Q: What does DFT-PBEsol give for Nb diffusion along the Σ7 (321)[-111] symmetric tilt grain boundary in bcc Mo (remark: the same calculation in r2SCAN missed its lab check; may depend on the cell's width)?
A: The Nb interstitial/interstitialcy migration energy, [1-45] direction is 3.05 eV.